We ran DFT-r2SCAN on La2PdAgAs2O2 (P-4m2) and found that its number of electrons in occupied 5d states per La atom is 1.4, its barycentre of the filled part of the La 5d band referenced to the Fermi energy is -3.94 eV, its number of electrons in occupied 4f states per La atom is 0.2, its barycentre of the filled part of the La 4f band referenced to the Fermi energy is -3.00 eV, its number of electrons in occupied 4d states per Pd atom is 9.2 and its barycentre of the filled part of the Pd 4d band referenced to the Fermi energy is -3.34 eV.

When tetragonal LaPd2Zn2 (I4/mmm, tetragonal) is calculated with DFT-r2SCAN, the real part ε1 of the complex permittivity for 633 nm light is -5.4 and the ε2 at 633 nm is 10.

When monoclinic Y6CS2 (C2/m, monoclinic) is calculated with r2SCAN+rVV10 (remark: metallic, and in good metals electrons carry most of the heat), the ratio of bulk modulus to shear modulus is 2.10, the compressional wave velocity is 4.78 km s⁻¹, the shear wave velocity is 2.58 km s⁻¹, the average sound velocity is 2.88 km s⁻¹, the Debye characteristic temperature is 293 K and the glass limit of κ_lat is 0.65 W/m-K.

When tetragonal Sr2Pt3CuSi4 (P-4m2, tetragonal) is calculated with DFT-r2SCAN, the ρ × λ (worst axis) is 33.8 ×10⁻¹⁶ Ω m².